Calculated properties

| formula | space group | system | functional | remark | formation energy E_f [eV] |
|---|---|---|---|---|---|
| Co2 La9 Sn3 | P-3m1, #164 | neutral La vacancy (V_La) (14-fold site), 28-atom cell, chemical potentials of the pure elements | SG4 | doubtful: it includes the strain energy of another functional's geometry | 2.48 |
| La3 Pd1 | Cmcm, #63 | neutral interstitial La (La_i), Pd-rich case, periodic cell with 24 atoms | r2SCAN+SOC | - | 1.95 |
| As1 N2 S1 Zr4 | P-6m2, #187 | neutral interstitial S (S_i), 32-atom cell, chemical potentials of the pure elements | BEEF-vdW | doubtful: it includes the strain energy of another functional's geometry | 3.64 |
| C4 Hf2 Nb1 Ta1 | R-3m, #166 | neutral Ta-on-Nb antisite (Ta_Nb), 32-atom cell, chemical potentials of the pure elements | r2SCAN meta-GGA | - | -0.19 |
| Lu1 Nb1 O8 Si2 | I-4, #82 | neutral Si vacancy (V_Si) (site 1 of 2), 60-atom cell, chemical potentials of the pure elements | r2SCAN meta-GGA | - | 12.86 |
| Cu1 Mg1 Pt1 Sc1 | F-43m, #216 | neutral Pt-on-Mg antisite (Pt_Mg), 32-atom cell, chemical potentials of the pure elements | PET-MAD-S 1.6 (machine-learned potential) | - | -0.04 |
| In3PSb2 | P-3m1 | neutral P-on-Sb antisite, 24-atom cell, from the pure elements | r2SCAN+SOC | doubtful: it includes the strain energy of another functional's geometry | 0.06 |
| As1 Ca1 La1 Se1 | R3m, #160 | neutral La-on-Ca antisite (La_Ca), 28-atom cell, chemical potentials of the pure elements | r2SCAN meta-GGA | - | -0.36 |